Computed values

Calculations on 3C-SiC (space group F-43m) doped with 1.5×10²¹ cm⁻³ Ge occupying 3.12% of the C sites (periodic array of neutral dopants, at the undoped r2SCAN lattice, no spin-orbit coupling) with TASK on r2SCAN geometries (remark: not checked against measurements; the valence band edge is ill-defined) yield a calculated mean energy of the Ge p level in the gap (above the valence band edge) of 0.13 eV, a calculated bottom of the Ge p level in the gap (above the valence band edge) of -0.19 eV, a calculated top of the Ge p level in the gap (above the valence band edge) of 0.42 eV, a degree of filling of the germanium p level in the forbidden gap of 100 % and a share on Ge of the Ge p level in the gap of 27 %.